Computed values

Within HSE06, tetragonal TiHfSb in No. 139 (in the unit cell of TiTaSb) is found to have a mean density of states in a window of roughly ±0.2 eV centred on EF of 0.690 states/eV per atom. orthorhombic Cu2In in No. 63 (at p = 2 GPa) was studied in PBEsol, where its mean density of states in a window of roughly ±0.2 eV centred on EF equals 0.279 states/eV per atom. orthorhombic PdAg in No. 59 was studied in r²SCAN, where its mean density of states in a window of roughly ±0.2 eV centred on EF equals 0.536 states/eV per atom, its Voigt–Reuss–Hill shear modulus equals 43.74 GPa, its Young's modulus (Voigt–Reuss–Hill average) equals 118.9 GPa, its νH equals 0.359, its vL (polycrystal) equals 4.240 km s⁻¹ and its polycrystalline transverse sound velocity equals 1.988 km s⁻¹. hexagonal RbCd5 in No. 191 (in the unit cell of RbAu5) was studied in PBEsol, where its mean density of states in a window of roughly ±0.2 eV centred on EF equals 0.439 states/eV per atom, its Drude plasma energy ħω_p averaged over directions equals 5.746 eV, its free-carrier plasma energy in the ab plane equals 4.870 eV, its Drude ħω_p (c-axis component) equals 7.185 eV, its orientation-averaged ρλ product equals 12.96 10⁻¹⁶ Ω m² and its ab-plane ρ × λ equals 15.81 10⁻¹⁶ Ω m². hexagonal Y3O in No. 182 was studied in LDA, where its mean density of states in a window of roughly ±0.2 eV centred on EF equals 1.296 states/eV per atom. Experiment gives unstrained MnCo2Sn (L2_1, Fm-3m) an ordered moment of 3.6 μB (for Mn). MnCo2Sn in Fm-3m (+2.25% shear strain between [110] and [001]) was studied in LDA, where its mean density of states in a window of roughly ±0.2 eV centred on EF equals 0.345 states/eV per atom, its Fermi-surface average of vF equals 5.002 10⁵ m/s, its DOS spin polarization near EF equals 66.94 %, its max. atomic spin moment ms equals 2.993 μB, its total energy per atom referenced to zero strain equals 2.387 meV per atom and its shear component of the stress tensor equals 2.732 GPa. LaPtGe2Si in I4mm (on the lattice of LaNiGe2Si) was studied in r²SCAN, where its mean density of states in a window of roughly ±0.2 eV centred on EF equals 0.245 states/eV per atom, its Drude plasma energy ħω_p averaged over directions equals 4.880 eV, its free-carrier plasma energy in the ab plane equals 5.567 eV, its Drude ħω_p (c-axis component) equals 3.076 eV, its orientation-averaged ρλ product equals 17.97 10⁻¹⁶ Ω m² and its ab-plane ρ × λ equals 14.14 10⁻¹⁶ Ω m². rhombohedral Pd5Sn in No. 155 was studied in HSE06, where its mean density of states in a window of roughly ±0.2 eV centred on EF equals 0.413 states/eV per atom.